Calculated properties

ωB97M-V//ωB97X-D3(BJ) run on gaseous Ti(NHMe)(OMe)3, name: trimethoxo(methylamido)titanium finished: E(cation//cation) − E(cation//neutral) = -0.98 eV
ωB97M-V//ωB97X-D3(BJ) run on gaseous SbMe2(iPr), name: isopropyldimethylantimony finished: E(cation//cation) − E(cation//neutral) = -0.50 eV
ωB97M-V//ωB97X-D3(BJ) run on gaseous OEt, name: ethoxyl radical (remark: a structure keeps a stray imaginary mode) finished: energy of the rearranged cation relative to the cation at the neutral geometry = -4.18 eV, energy of the relaxed anion relative to the anion at the neutral geometry = -0.16 eV
ωB97M-V//ωB97X-D3(BJ) run on gaseous GeH(OMe)2, name: hydridodimethoxogermanium finished: E(cation//cation) − E(cation//neutral) = -1.20 eV, energy of the relaxed anion relative to the anion at the neutral geometry = -0.91 eV
ωB97M-V//ωB97X-D3(BJ) run on gaseous Mo(C2H4)(CO), name: carbonyl(ethylene)molybdenum (remark: a ground state's spin is unsure) finished: E(cation//cation) − E(cation//neutral) = -0.59 eV, energy of the relaxed anion relative to the anion at the neutral geometry = -0.11 eV
ωB97M-V//ωB97X-D3(BJ) run on gaseous HfCl4(OH2), name: aquatetrachlorohafnium finished: E(cation//cation) − E(cation//neutral) = -1.09 eV, energy of the relaxed anion relative to the anion at the neutral geometry = -0.59 eV
ωB97M-V//ωB97X-D3(BJ) run on gaseous TeCl(NEtMe), name: chloro(ethylmethylamido)tellurium (remark: the ion is at best metastable) finished: E(cation//cation) − E(cation//neutral) = -0.48 eV
ωB97M-V//ωB97X-D3(BJ) run on gaseous SiH2(C2H4), name: (ethylene)dihydridosilicon finished: E(cation//cation) − E(cation//neutral) = -0.84 eV
ωB97M-V//ωB97X-D3(BJ) run on gaseous Mg(OH)(OiPr), name: hydroxo(isopropoxo)magnesium finished: E(cation//cation) − E(cation//neutral) = -0.43 eV
ωB97M-V//ωB97X-D3(BJ) run on gaseous Zn(OH)(iPr-amd), name: (N,N'-diisopropylacetamidinato)(hydroxo)zinc finished: E(cation//cation) − E(cation//neutral) = -0.18 eV
ωB97M-V//ωB97X-D3(BJ) run on gaseous PdCl, name: palladium monochloride finished: E(cation//cation) − E(cation//neutral) = -0.03 eV, energy of the relaxed anion relative to the anion at the neutral geometry = -0.04 eV
ωB97M-V//ωB97X-D3(BJ) run on gaseous TiS, name: titanium monosulfide finished: E(cation//cation) − E(cation//neutral) = -0.03 eV